Computed values

HSE06 ΔSCF on r2SCAN+rVV10 geometries gives a C atom (in C8H17N2Ni; bonded to H, N and 2 C; C-N 1.47 Å, C-C 1.52 to 1.53 Å) of the adsorbed product of the step O-H* + Ni(iPr-amd)2 → O-Ni(iPr-amd)* + HiPr-amd (iPr-amd = N,N'-diisopropylacetamidinato) on OH-terminated α-cristobalite SiO2(101) bearing 4.9 single Si–OH groups per square nanometer (at a coverage of 0.61/nm²) (remark: its lab check passed, but had no case like this; the product may have lower forms) a core-level C 1s binding energy (from the vacuum level of the adsorbate-free surface, calibrated to one measured line) of 291.39 eV.

r²SCAN predicts that diffusion of the O self-interstitial along the (01-12) twin boundary in corundum Al2O3 (charge -2) (remark: this method missed its lab check; no finite-size charge correction) has a migration barrier (along [2-1-10]) of 1.08 eV, a migration barrier (along [01-1-1]) of 0.48 eV and a migration barrier in the easiest direction minus the bulk's of -0.05 eV.

DD-r2SCAN gives a Mn-on-Ga substitution in zinc blende gallium monophosphide in F-43m (total spin moment of 4 μB in the 0 charge state and 5 μB in the -1 charge state) (remark: such values missed their lab check) a vertical emission energy if radiative (electron capture at charge 0) of 1.90 eV, a vertical photoionization energy (electron release from charge -1) of 2.08 eV, a vertical emission energy if radiative (hole capture at charge -1) of 0.28 eV and a vertical photoionization energy (hole release from charge 0) of 0.46 eV.

r2SCAN ΔSCF on r2SCAN+rVV10 geometries predicts that a surface Zr atom (bonded to 6 O, and to F of the adsorbate; 1.6 Å below the adsorbate-free surface's top heavy atom) beside intact adsorbed CHF3 on hydroxylated monoclinic ZrO2 (-111) facet with 4.5 μ-OH groups per nm² (at a coverage of 0.75/nm²) (remark: its lab check passed, but had no case like this; its calibration, in a metal, may not carry over; less sure for a transition metal in a compound) has a core-level Zr 3d5/2 binding energy (from the vacuum level of the adsorbate-free surface, calibrated to one measured line) of 185.92 eV.